First-principles data

1. R-3m Sb2Te3(0001) with a Fm-3m BaF2(111) overlayer: r²SCAN+rVV10 work of separation 0.235 J/m², shortest distance across 3.85 Å, interface dipole 0.0614 eV
2. Cmc21 SrBi2Ta2O9(100) with a P63/mmc Zr3Al3C5(0001) overlayer, lattice match 2: r²SCAN+rVV10 (remark: this method failed a lab check: work of separation) work of separation 3.31 J/m²
3. Ia-3 La2O3(110) with an I-42d CuGaS2(101) overlayer: r²SCAN+rVV10 work of separation 1.13 J/m², shortest distance across 1.81 Å, interface dipole 2.12 eV
4. P21/m MoTe2(001) with a Pm-3m TmMg(100) overlayer, lattice match 2: r²SCAN+rVV10 work of separation 1.71 J/m², shortest distance across 2.83 Å, contact potential -1.63 eV
5. F-43m InAs(110) with a Fd-3m Bi2Sn2O7(110) overlayer: r²SCAN+rVV10 work of separation 0.433 J/m², shortest distance across 1.84 Å, interface dipole 0.401 eV
6. Fm-3m CaF2(111) with a Pnnm RuSb2(010) overlayer: r²SCAN+rVV10 work of separation 0.269 J/m², shortest distance across 3.25 Å, interface dipole 0.0446 eV
7. P-3m1 Er2O2Se(0001) on Fdd2 PdF4(110): r²SCAN+rVV10 work of separation 2.62 J/m², shortest distance across 2.18 Å, interface dipole -4.19 eV
8. F-43m GaAs(110) with an I41/amd HfSiO4(101) overlayer: r²SCAN+rVV10 work of separation 0.512 J/m², shortest distance across 2.00 Å, interface dipole -0.311 eV